Calculated properties

According to DFT-PBEsol, rhombohedral SnPb<sub>3</sub>O<sub>6</sub> [R-3] has a calculated E<sub>g</sub>^dir of 1.391 eV.
At the DFT-HSE06 level, Ge<sub>Al</sub> (next to 8 Al and 4 V) in tetragonal Al<sub>6</sub>VTa [P4/mmm] (Ge doping level: 16.7%) shows a N(E) within ~0.4 eV of E<sub>F</sub> of 0.300 states/eV per atom.
According to DFT-HSE06, monoclinic Al<sub>2</sub>Ga<sub>3</sub>NP<sub>4</sub> [Cm] has a volume per atom of 18.2 A^3/atom.
According to PET-OMat-S+D3(BJ) (machine-learned potential), Vac<sub>S</sub>[0] in rhombohedral H<sub>3</sub>SBr [R3m] (35-atom supercell, referenced to the pure elements) has a defect formation enthalpy ΔH<sub>f</sub> of 1.29 eV.
According to AM05, As<sub>Se</sub> in kesterite-type ZnAg<sub>2</sub>GeSe<sub>4</sub> (1/16 substitution) has a M<sub>tot</sub> per cell of 0.976 Bohr magnetons and a max. atomic spin moment m<sub>s</sub> of 0.391 Bohr magnetons.
According to DFT-HSE06, orthorhombic Y<sub>4</sub>S<sub>3</sub>O<sub>4</sub> [Amm2] has a calculated largest energy gap near the Fermi level of 3.079 eV and a calculated energy gap between occupied and unoccupied states of 3.079 eV.
At the DFT (LDA) level, Ti substituting for Y in Y2Sc6O [Fm-3m] (1 in 8) shows a N(E) within ~0.4 eV of E<sub>F</sub> of 1.482 states/eV per atom.
According to MACE-MPA-0+D3(BJ) (machine-learned potential), tetragonal MgCs<sub>2</sub>Cl<sub>4</sub> [I4/mmm] has a formation energy of -2.20 eV per atom.
At the vdW-DF2 level, C<sub>N</sub> (next to 1 Si) in rhombohedral HfGe<sub>4</sub>SiN<sub>8</sub> [R3m] (1/32 substitution) shows a M<sub>tot</sub> per cell of 0.998 Bohr magnetons and a max. atomic spin moment m<sub>s</sub> of 0.339 Bohr magnetons.
According to DFT-r2SCAN, Tl substituting for Al in Ca3AuAl3Ge2 [P31m] (1 in 9) has a N(E) within ~0.4 eV of E<sub>F</sub> of 0.170 states/eV per atom.
According to DFT-PBEsol, a (100)-oriented surface of tetragonal Zn<sub>3</sub>BeSe<sub>4</sub> [I-42m] (film 11.0 angstroms in thickness) has a surface formation energy of 1.14 J m⁻².
At the DFT-r2SCAN level, F<sub>i</sub>[0] in tetragonal Fe<sub>2</sub>CdO<sub>4</sub> [I4<sub>1</sub>/amd] (28-atom supercell, referenced to the pure elements) shows a defect formation enthalpy ΔH<sub>f</sub> of -0.78 eV.
According to HISS, a (10-11)-oriented surface of rhombohedral Ir [R-3m] (film 11.7 angstroms in thickness) (remark: doubtful: it includes the strain energy of another functional's geometry) has a surface formation energy of 2.88 J m⁻².
At the SOGGA level, a (11-20)-oriented surface of hexagonal Pd<sub>2</sub>YSi [P6<sub>3</sub>/mmc] (film 10.6 angstroms in thickness) (remark: doubtful: it includes the strain energy of another functional's geometry) shows a surface formation energy of 1.65 J m⁻².
According to DFT-r2SCAN, Vac<sub>F</sub>[0] in rhombohedral OsCdF<sub>6</sub> [R-3] (32-atom supercell) (remark: doubtful: differences from other cells or methods may come from unequal k-meshes, smearings or other settings) has a max. atomic spin moment m<sub>s</sub> of 1.781 Bohr magnetons.
According to SG4, Se<sub>P</sub> in tetragonal Fe<sub>2</sub>SrP<sub>4</sub> [I4/mmm] (1/16 substitution) (remark: doubtful: it includes the strain energy of another functional's geometry) has a substitution energy E<sub>sub</sub> of 0.86 eV.
At the DFT-HSE06 level, orthorhombic NiPt<sub>4</sub>RuGe<sub>4</sub> [Amm2] shows a N(E) within ~0.4 eV of E<sub>F</sub> of 0.364 states/eV per atom.
When MgAs4 (P41212) is measured, the formation enthalpy is -126 kJ/mol (298 K). At the PET-OMat-S (machine-learned potential) level, monoclinic MgAs<sub>4</sub> [P2<sub>1</sub>/c] shows a formation energy of -0.22 eV per atom.
According to DFT-r2SCAN, a (110)-oriented surface of tetragonal CuNiV<sub>2</sub> [P4/mmm] (film 7.0 angstroms in thickness) has a surface formation energy of 2.57 J m⁻².
According to MACE-MPA-0 (machine-learned potential), orthorhombic Zn<sub>12</sub>Co<sub>2</sub>IrRu [Fmm2] has a volume per atom of 13.5 A^3/atom.
According to PBEsol+SOC, orthorhombic Ni<sub>3</sub>Fe<sub>2</sub>Hf [Imm2] has a calculated bandgap energy of 0.00 eV.
According to PET-MAD-S 1.6 (machine-learned potential), a (11-20)-oriented surface of hexagonal AuV<sub>4</sub>AsN<sub>2</sub> [P-6m2] (film 4.5 angstroms in thickness) has a surface formation energy of 1.84 J m⁻².
At the PBEsol+DMFT level, P<sub>V</sub> (site 1 of 3) in monoclinic V<sub>5</sub>S<sub>8</sub> [C2/m] (P doping level: 5%) shows a largest lasting magnetic moment of any d shell in the paramagnetic regime of 2.126 Bohr magnetons and a largest instantaneous d-shell magnetic moment of 2.500 Bohr magnetons.
At the DFT-r2SCAN level, monoclinic Al<sub>7</sub>Cu<sub>2</sub>Y<sub>2</sub>La [C2/m] shows an a-axis lattice constant of 9.580 Å, a lattice constant b of 5.531 Å and a c-axis lattice parameter of 9.116 Å.